Computed values

formula, case, method, remark, binding energy Eb (positive = bound) for Ti_Hf^1- + N_i^3- -> (Ti_Hf–N_i)^4- [eV]
monoclinic HfO2, titanium–nitrogen complex (Ti_Hf–N_i), DFT (r2SCAN), a lower state of Ti_Hf–N_i(-4) may be missing; Ti_Hf–N_i can rearrange into a lower defect; N_i(-3) can rearrange into a lower defect; the host may rearrange around N_i(-3); N_i can rearrange into a lower defect, -0.19